DFT results

The point defect Ba_{Rb} in CsRb2MgBr5 (space group Immm, #71) (sublattice concentration 1/8) was studied in MACE-MPA-0 (machine-learned potential), where its substitutional energy equals -1.01 eV.
Within DFT (r2SCAN), the point defect Os_{Fe} in RuFeIr6 (space group P4/mmm, #123) (sublattice concentration 1/4) is found to have a substitutional energy of 0.17 eV.
Within PET-OMat-S (machine-learned potential), the point defect Sb_{Hf} (4-fold site) in Hf3Ge2 (space group P4/mbm, #127) (sublattice concentration 1/18) is found to have a substitutional energy of 2.33 eV.
The point defect Cd_{V} in Ca3VN3 (space group Cmcm, #63) (sublattice concentration 1/4) was studied in DFT (r2SCAN), where its substitutional energy equals 4.35 eV.
Within mBEEF, W substituting for Mo in TiMoAlN (space group P63mc) (1 in 8) (remark: doubtful: it includes the strain energy of another functional's geometry) is found to have a substitutional energy of 0.46 eV.
The point defect Sb_{Sn} in ZrSnS2Se2 (space group C2/m, #12) (sublattice concentration 1/6) was studied in HSE06+D3(BJ), where its substitutional energy equals 0.63 eV.
Within r2SCAN+SOC, the point defect Cl_{C} in CV2 (space group P-3m1, #164) (sublattice concentration 1/9) (remark: doubtful) is found to have a substitutional energy of 3.01 eV.
The point defect As_{Te} in Cd3ZnSe3Te (space group R3m, #160) (sublattice concentration 1/4) was studied in PET-MAD-S 1.6 (machine-learned potential), where its substitutional energy equals 1.16 eV.
The point defect Mg_{Li} in LiScTi2O6 (space group Pmc2_1, #26) (sublattice concentration 1/4) was studied in PET-OMat-S (machine-learned potential), where its substitutional energy equals -0.41 eV.
Within BEEF-vdW, the point defect Al_{Ge} (site 2 of 2) in MnFe2Ge3 (space group Cmmm, #65) (sublattice concentration 1/18) (remark: doubtful: it includes the strain energy of another functional's geometry) is found to have a substitutional energy of -0.49 eV.
Mn substituting for Ge in Cd2GeAs4 (space group Pnma) (1 in 4) was studied in hybrid DFT (HSE06) (remark: doubtful), where its substitutional energy equals 0.97 eV.
Within hybrid DFT (HSE06), the point defect Sn_{Si} in Sc3PdAl3Si2 (space group P31m, #157) (sublattice concentration 1/6) is found to have a substitutional energy of 0.85 eV.